a-HfO2 slab with 6.7 surface OH per nm², tetraisopropoxohafnium adsorbed, lateral cell area: 2.39 nm² | r2SCAN+rVV10 (remark: one patch of a glass that a learned potential made) | minimum Hf(molecule)–O(surface) distance: 2.16 Å | minimum O(molecule)–Hf(surface) distance: 2.18 Å | minimum O(molecule)–H(surface) distance: 1.60 Å | maximum adsorption-induced Hf–O bond stretching in the molecule: 11 % | sum of the Bader net atomic charges over the adsorbed molecule: 0.02 e
OH-terminated wz-CoO(0001), 5.7 bridge-bonded OH per nm², a model for cobalt's native oxide, HfI4 adsorbed, lateral cell area: 1.40 nm² | r2SCAN+rVV10 (remark: includes a rearrangement of the surface) | minimum Hf(molecule)–O(surface) distance: 1.88 Å | minimum I(molecule)–Co(surface) distance: 2.63 Å | maximum adsorption-induced Hf–I bond stretching in the molecule: 14 % | sum of the Bader net atomic charges over the adsorbed molecule: -0.08 e
GaN(0001) with 3/4 ML OH and 1/4 ML H2O on the top-layer Ga atoms, HfCl4 adsorbed, lateral cell area: 1.05 nm² | r2SCAN+rVV10 (remark: includes a surface proton's move; the polar slab has an unscreened field; the slab has a lower form) | minimum Hf(molecule)–O(surface) distance: 2.14 Å | minimum Cl(molecule)–H(surface) distance: 1.99 Å | maximum adsorption-induced Hf–Cl bond stretching in the molecule: 16 % | sum of the Bader net atomic charges over the adsorbed molecule: -0.07 e
disordered RuO2 layer on Ru(0001), with 3.8 OH per nm² (a model of ruthenium's native oxide), tetrakis(dimethylamido)hafnium adsorbed on a full inhibitor layer of 3-hexyne (bound by hexyne → C6H10*; 0.6 per nm²), 1.57 nm² cell | r2SCAN+rVV10 (remark: one patch of a glass that a learned potential made) | minimum Hf(molecule)–O(surface) distance: 2.20 Å | minimum N(molecule)–Ru(surface) distance: 2.09 Å | Hf height of the precursor above the pristine layer's top heavy atom: -1.0 Å | sum of the Bader net atomic charges over the adsorbed molecule: 0.69 e